First-principles data

Crystal & Symmetry & Theory & Result \\
\hline
Nb$_{4}$N$_{5}$ & No. 87 & r2SCAN & σ$_{abs}$/V for a small spherical nanoparticle in water at λ = 400–700 nm 25 μm²/μm³; σ$_{abs}$/V for a small spherical nanoparticle in water at λ = 700–1350 nm 3.0 μm²/μm³ \\
CoIr$_{4}$Ga$_{3}$ & No. 139 & r2SCAN & maximum ρλ over the transport axes 23.3 ×10⁻¹⁶ Ω m²; transport spin polarisation 40 % \\
Cs2Rb3TlBr6 & C2/m & r2SCAN+rVV10 & Bader partial charge averaged over Cs sites 0.83 e; Bader partial charge averaged over Rb sites 0.84 e; Bader partial charge averaged over Tl sites 0.69 e; Bader partial charge averaged over Br sites -0.81 e \\
Co2NiGe2 & Pmma & r2SCAN & maximum ρλ over the transport axes 28.9 ×10⁻¹⁶ Ω m²; transport spin polarisation 4 % \\
Pt$_{5}$GaBi & No. 123 & r2SCAN & color coordinate L* 85; a* coordinate in CIELAB color space -3; CIELAB b* (+ yellow, − blue) 3; chroma C* 4 \\
CaScIn & No. 194 & r2SCAN & bulk modulus B$_{0}$ 48 GPa \\
EuMgCdTl & No. 216 & r2SCAN & absolute local spin moment on Eu including SOC 6.81 Bohr magnetons \\
Tl$_{2}$SrSe$_{2}$ & No. 166 & r2SCAN+rVV10 & effective mass of holes in the a–b plane 0.46 m_e; effective mass of holes in the c direction 0.26 m_e \\